DFT results

With DFT (PBEsol), we obtain for Sc5InN6 (C2/m) (+1% biaxial strain in the (100) plane) a d_max from Sc to its first coordination shell of 2.297 Å and an out-of-plane strain ε⊥ for the (100) orientation of -0.512 %. Calculations on CuCo2Ni (P-6m2) with EAM (force field) yield a VRH shear modulus G of 65.93 GPa, a VRH-averaged elastic modulus E of 173.6 GPa, a second-order elastic constant C11 of 262.8 GPa, a second-order elastic constant C12 of 135.1 GPa, a second-order elastic constant C13 of 85.27 GPa and a second-order elastic constant C33 of 282.8 GPa. With DFT (r2SCAN), we obtain for ordered W0.5Mo0.5N (#44) (uniaxial strain ∥ [100]: +2%) an atomic volume of 10.3 Å^3/atom. Experimentally, PtMnSb (C1b, F-43m) has a density of 10.38 g/cm³ (slowly cooled from 850 C, ordered). Calculations on PtMnSb (#119) with DFT (PBE) (remark: not the ground state) yield a D_calc of 10.11 g/cm^3, a mean NN distance of 2.707 Å, a length of lattice vector a of 4.448 Å, a c-axis lattice parameter of 6.172 Å and a Pt-site bond length averaged over the 8 nearest neighbours of 2.707 Å. As measured, Ba0.5Sr0.5TiO3 (alloy, Pm-3m) has an optical gap of 3.96 eV (film). Calculations on ordered Ba0.5Sr0.5TiO3 (#123) (uniaxial strain ∥ [001]: -0.8%) with AM05 yield a computed Eg of 1.75 eV. With rigid-ion Morse (force field), we obtain for tetragonal GeO2 (+1.5% isotropic strain within the (001) plane) a strain energy of 6.210 meV per atom and an average in-plane stress (tensile positive) of 6.803 GPa. Calculations on LaMnMg2 (#123) with DFT (PBE) yield a net spin moment of 0.89 μB per atom. Calculations on a two-dimensional crystal of LiS4Br with DFT (PBEsol) yield a mean NN distance of 2.152 Å, an out-of-plane distance between the outermost atoms of 7.107 Å, a length of lattice vector a of 3.604 Å and an average S-site bond length (first coordination sphere) of 1.954 Å.